Within r²SCAN+rVV10, the band of the skeletal bend at Si bonded to two C, N and O (2 modes per cell) at the reacting site after the step O-H* + SiMe2(NMe2)2 → O-SiMe2(NMe2)* + HNMe2 on hydroxylated (-111) surface of monoclinic HfO2 with 2.3 terminal OH/nm² and 2.3 bridging OH/nm² (cell area 1.3 nm²) (remark: such values missed their lab check in r2SCAN+rVV10; the product may have lower forms; less sure, as it couples to atoms that were held) is found to have a harmonic wavenumber of the band's lowest mode of 359 cm-1 and a harmonic wavenumber of the band's highest mode of 379 cm-1.
Within r²SCAN+rVV10, the band of the O-H stretch of weakly hydrogen-bonded OH bonded to Si (4 modes per cell) at the reacting site before the step O-MoOCl3* + H → O-MoOCl2* + HCl (earlier: MoOCl4 binds at O-H and loses Cl as HCl) on α-cristobalite SiO2(101) with 4.9 single silanols per nm² (1.6 nm² cell) (remark: such values missed their lab check in r2SCAN+rVV10) is found to have a harmonic wavenumber of the band's lowest mode of 3740 cm-1, a harmonic wavenumber of the band's highest mode of 3792 cm-1, a harmonic wavenumber (as seen by a field normal to the surface) of 3783 cm-1 and a harmonic wavenumber (as seen by a field parallel to the surface) of 3755 cm-1.
Within r²SCAN+rVV10, the band of the Si-O stretch of OH bonded to Si (mixed with the motion of the slab's own bonds; 4 modes per cell) on Si(100)-(2×1), with one OH and one H on each dimer, and every OH on the same side of the row (1.2 nm² cell) is found to have a harmonic wavenumber of the band's lowest mode of 800 cm-1 and a harmonic wavenumber of the band's highest mode of 829 cm-1.
Within r²SCAN+rVV10, the band of the C-C stretch of CH bonded to two C and Ru (mixed with the bend of CH bonded to two C and Ru; the higher in wavenumber of 2 such; 2 modes per cell) at the reacting site after the step RuCp2 → Ru(C5H5)* + C5H5* on Ir(111) + 1/4 ML O (fcc hollows, 2×2) (cell area 1.0 nm²) (remark: such values missed their lab check in r2SCAN+rVV10; the product may have lower forms) is found to have a harmonic wavenumber of the band's lowest mode of 1362 cm-1 and a harmonic wavenumber of the band's highest mode of 1378 cm-1.